First-principles data

Task: estimate the ωB97M(2)//PBE0-D3(BJ) result for the gas-phase reaction WO2(OiPr)2 → WO2(OH)(OiPr) + propene (remark: not checked against measurements).
Answer: enthalpy change of the reaction at 298 K 79.5 kJ mol⁻¹

Q: What does B2GP-PLYP-D3(BJ)//ωB97X-D3(BJ) give for gaseous Ta(CF3)F4 (name: tetrafluoro(trifluoromethyl)tantalum) (remark: not checked against measurements)?
A: The vertical ionization energy is 12.06 eV, the IP_ad is 9.74 eV, the vertical electron affinity is 0.69 eV, the AEA is 1.78 eV and the negative-ion vertical detachment energy is 3.06 eV.

Q: What does DFT-r2SCAN give for an O atom (bonded to 2 Ga and 1 Zn; to 1 In and 2 Ga without the defect; 2.06 Å from the defect) at an O vacancy (charge +2; the missing O was bonded to 1 Ga and 3 Zn; nearest metals Zn at 2.1 Å, Zn at 2.1 Å, Ga at 2.1 Å, Zn at 2.3 Å and Ga at 3.1 Å) in InGaZnO4 in the amorphous phase (remark: not checked against measurements; a learned potential made the glass; without the cell's charged background, about 0.2 eV higher per unit of positive charge; with the core hole its sign may differ)?
A: The ΔE_B(O 1s, initial state) with respect to the pristine-film O average is 0.17 eV and the defect-induced initial-state shift in the O 1s binding energy of the same atom is 0.58 eV.

Task: estimate the DFT-PBEsol result for a zinc-for-boron substitution in c-BN (charge +1, 2 unpaired electrons) (remark: rough, as its spin state depends on the k-points).
Answer: on-site force constant of Zn along the softest direction 23.9 eV/Å², intermediate principal value of the onsite force-constant tensor Φ_ii of the zinc atom 23.9 eV/Å² and on-site IFC of Zn (stiffest axis) 31.2 eV/Å²

Q: What does DFT-r2SCAN give for an In atom (bonded to 5 O; 3.93 Å from the defect) at an O vacancy (charge +2; the missing O was bonded to 3 In and 1 Zn; nearest metals Zn at 2.3 Å, In at 2.3 Å, In at 2.4 Å, In at 2.7 Å and Zn at 3.1 Å) in amorphous In-Ga-Zn oxide (In:Ga:Zn = 10:1:1) (remark: not checked against measurements; a learned potential made the glass; without the cell's charged background, about 0.2 eV higher per unit of positive charge; with the core hole its sign may differ)?
A: The ΔE_B(In 1s, initial state) with respect to the pristine-film In average is 0.27 eV and the defect-induced initial-state shift in the In 1s binding energy of the same atom is 0.11 eV.

Task: estimate the DFT-r2SCAN result for a free-standing 0.63 nm diameter [001] nanowire of WSi2 (space group I4/mmm) (18 atoms per repeat, as W6Si12).
Answer: proportion of bulk bonds up to 3.13 Å long missing from the unrelaxed as-cut structure 33 % and fraction of undercoordinated atoms in the ideal bulk-cut structure 100 %

Q: What does DD-PBE0 give for Cl_O in amorphous In-Ga-Zn-O (In:Ga:Zn = 1:4:1) (at an O site originally bonded to Ga at 1.83 Å, Ga at 1.92 Å, Ga at 2.15 Å, Fermi level at the conduction band minimum, against ½Cl2 and ½O2) (remark: a learned potential made the glass; not checked against measurements; one site in one model)?
A: The formation energy of the defect in the +1 charge state is 2.79 eV.

Q: What does r²SCAN ΔSCF give for a complex of an oxygen vacancy and a germanium-for-zirconium substitution in monoclinic ZrO2 (charge -2, on the O site with 3 Zr at 2.05 to 2.16 Å, atom: Zr with 6 O at 2.05 to 2.30 Å, 2.2 Å from the defect) (remark: such values missed their lab check, which had only other elements; less sure, as charge may have moved towards the hole)?
A: The Zr 3d core-level shift relative to the perfect crystal is -1.53 eV and the final-state relaxation contribution to the Zr 3d BE shift from the perfect-lattice value is -0.71 eV.

Task: estimate the DFT-r2SCAN result for heavily doped β-Ga2O3 (C2/m) in which Nb occupies 2.5% of the Ga positions (N_Nb = 9.5×10²⁰ cm⁻³) (periodic array of neutral dopants, site beside 6 O, at the undoped r2SCAN lattice, site symmetry m) (remark: not checked against measurements).
Answer: average relative change in lattice parameter for an unconstrained cell 0.371 %, lattice strain along a if the cell were freed 0.307 %, lattice strain along b if the cell were freed 0.482 %, lattice strain normal to a and b if the cell were freed 0.325 %, dopant lattice expansion coefficient β = (Δa/a)/N 3.90 Å3 and computed energy gap change attributable purely to doping-induced lattice strain -0.088 eV

Task: estimate the CCSD(T) with measured sublimation enthalpies result for the reaction MoO2Cl2(g) + 3/2 HCHO(g) → Mo(s) + 3/2 CO2(g) + 2 HCl(g) + 1/2 H2O(g).
Answer: enthalpy of reaction at 298 K -1.26 eV

Q: What does PBE0-D3(BJ)//ωB97X-D3(BJ) give for gaseous SiF3(SH) (name: trifluoro(sulfanyl)silane) (remark: not checked against measurements)?
A: The vertical ionization energy is 11.09 eV, the IP_ad is 10.57 eV, the adiabatic EA (anion relaxes to weakly associated fragments) is 0.11 eV and the negative-ion vertical detachment energy (ion made up of loosely held fragments) is 3.23 eV.

Task: estimate the PBEsol ΔSCF on r²SCAN+rVV10 geometries result for an Al atom (bonded to 2 C, and to F of the surface) of intact adsorbed AlMe3 on Al2O3 (amorphous, 7.2 surface F per nm²) (coverage 0.90 per nm²) (remark: not checked against measurements; one small patch, and a learned potential made the glass; the surface is metastable, as it has a lower form; partly dissociated, with a bond stretched by over 18%; at best metastable, as a reacted form is lower; a bond of the surface opens).
Answer: ΔBE(Al 2p3/2) vs. Al bonded to 3 C in AlMe3(g) 1.19 eV

Q: What does ωB97X-D3(BJ) give for gaseous AlF(NH2) (name: amidofluoroaluminium)?
A: The stockholder (Hirshfeld) charge on Al is 0.49 e, the stockholder (Hirshfeld) charge on F is -0.31 e, the sum of Hirshfeld atomic charges in the amido ligand is -0.17 e, the Hirshfeld atomic spin population of aluminum is 0.86, the Hirshfeld atomic spin population of fluorine is 0.05 and the Hirshfeld spin population of the amido group is 0.09.

Task: estimate the HSE06 on r²SCAN geometries result for a Ga atom (neighbours O at 1.89, 1.89 and 1.91 Å; nearest metal Ga at 2.78 Å; 1.73 Å from the defect) with the most spin in its sphere at an O vacancy (charge +1; the missing O was bonded to 2 Ga and 1 Zn; nearest metals Zn at 1.6 Å, Ga at 1.7 Å, Ga at 2.7 Å, Ga at 3.2 Å and Ga at 3.5 Å) in amorphous Ga-Zn-O with Ga:Zn = 2:1 (remark: a learned potential made the glass; this form is never the stable one in HSE06).
Answer: s-orbital spin population in the atom's PAW sphere 0.126 electrons, p-projected spin density integrated over the atomic PAW sphere 0.123 electrons and d-orbital spin population in the atom's PAW sphere 0.006 electrons

Task: estimate the harmonic transition-state theory on RPBE//rev-vdW-DF2 result for the reaction Ti(NH2)Cl2* → Ti(HCl)(NH)Cl* on N/Ti-terminated TiN(100).
Answer: log10 of the forward rate constant in s⁻¹ at 200 °C -9.6, log10 of the forward rate constant in s⁻¹ at 300 °C -5.5, log10 of the forward rate constant in s⁻¹ at 400 °C -2.5 and base-10 logarithm of the reverse reaction rate constant in s⁻¹ at 300 °C 12.1

Task: estimate the DFT-PBEsol result for the Σ51(551)[1-10] symmetric tilt GB in fcc Ag (remark: not checked against measurements).
Answer: work of separation 1.82 J m⁻²

Task: estimate the LAK on r²SCAN geometries result for an In atom (bonded to 6 O; 2.69 Å from the defect) at interstitial H (charge -1; as a hydroxyl; nearest metals Zn at 2.3 Å, Ga at 2.5 Å, In at 2.7 Å, In at 2.7 Å and In at 2.7 Å) in amorphous In-Ga-Zn oxide (In:Ga:Zn = 3:2:1) (remark: such values missed their lab check, which had only other elements; a learned potential made the glass; it may ionize in a larger cell; metals trap two of the electrons, and in HSE06 such forms are almost never as stable as charge +1; includes a lasting rearrangement of the glass).
Answer: ¹¹⁵In nuclear quadrupole coupling constant (C_Q) 161 MHz

Task: estimate the optB88-vdW//r²SCAN+rVV10 result for the reaction O-H* + HfCl4 → O-HfCl3* + HCl at a full inhibitor layer of aniline (bound by aniline + OH* → C6H6N* + H2O; 4.2 per nm²) on Cu2O(100) with 5.6 bridging OH/nm² (model of native copper oxide) (1.43 nm² cell) (remark: not checked against measurements).
Answer: transition-state energy relative to the separated reactants 1.39 eV, reaction barrier from the adsorbed state 1.93 eV, change in transition-state energy on inhibition, inhibited minus uninhibited, most favourable site on each surface 2.07 eV, adsorbed-product state energy with respect to the isolated reactants 1.24 eV and reaction energy including product desorption, relative to the separated reactants 0.91 eV

Task: estimate the r²SCAN-D4//ωB97X-D3(BJ) result for dissociative attachment (e + Ge(SH) → SH⁻ + Ge, gas phase) (remark: not checked against measurements; an atom's spin-orbit lowering may be too small).
Answer: E_th (thermochemical, 0 K) 1.23 eV

Q: What does DD-PBE0 give for oxygen interstitial (O_i) in a-In-Ga-Zn-O with In:Ga:Zn = 4:2:3 (at a site where it rests at charge 0 as a peroxide ion, with O bonded to In at 2.12 Å, In at 2.20 Å, In at 2.55 Å, and O bonded to Zn at 1.94 Å, In at 2.18 Å, Ga at 2.23 Å) (remark: a learned potential made the glass; not checked against measurements, and a related check on crystals missed; one site in one model; includes a lasting rearrangement of the glass)?
A: The E_c − ε(0/-2) is 1.19 eV and the ε(0/-2) − E_v is 2.03 eV.

Q: What does DFT-PBEsol give for the (010) 180° domain wall in orthorhombic Pca21 HfO2 (with the tetragonal pattern reversed and the polar layers shifted by half a cell, strained across the polar axis by 0% along a and +1.5% along b) (remark: not checked against measurements)?
A: The polarization change across the domain wall, O staying in its cation tetrahedron is 104.4 μC/cm2.

Q: What does HSE06 on r²SCAN geometries give for an In atom (neighbours O at 2.07, 2.09, 2.15, 2.34 and 2.36 Å; H at 2.18 Å; nearest metal Zn at 3.11 Å; 2.18 Å from the defect) at interstitial H (charge 0; as H on metal; nearest metals Zn at 1.8 Å, Zn at 2.0 Å, In at 2.2 Å, Zn at 3.1 Å and Zn at 3.1 Å) in amorphous In-Zn oxide (In:Zn = 1:2) (remark: a learned potential made the glass; the structure isn't a minimum in HSE06; this method's Ga and In couplings were 30 to 70% too small in two measured radicals; the isotropic part lacks core polarization; this form is never the stable one in HSE06)?
A: The Fermi contact term for ¹¹⁵In is -244 MHz, the principal ¹¹⁵In hyperfine coupling constant of least magnitude is -233 MHz, the ¹¹⁵In hyperfine interaction along the principal axis of second-strongest coupling is -249 MHz and the ¹¹⁵In hyperfine coupling tensor principal component (largest in magnitude) is -251 MHz.

Q: What does r²SCAN+rVV10 give for the reaction Si-H + HF → Si-F + H2 of one molecule with one Si-H bond in hydrogenated amorphous silicon carbonitride (SiCN:H) with 39% H (modelled as Si36N22C28H54) (at one 1.5 Å bond picked as typical, with the attacked Si bonded to 1 H, 1 N and 2 C, and the leaving H to 1 Si, at the transition state) (remark: the glass is a bond-switching model)?
A: The imaginary frequency (rest of the glass fixed) is 421 1/cm, the Si–H distance for the scissile bond (attacked to departing atom) is 1.88 Å, the r(Si_attacked–F_molecule) is 2.37 Å, the separation of the migrating hydrogen from the molecule-derived fluorine is 1.45 Å and the distance of the transferred hydrogen atom from the leaving hydrogen atom is 0.81 Å.

Q: What does rev-vdW-DF2 give for the reaction Al(C2H5)3* + RuF5* → Al(C2H5)3F* + RuF4* on Al-terminated RuAl(100) (remark: this method puts whole depositions too far uphill)?
A: The ΔE_rxn (species adsorbed separately) is -1.88 eV.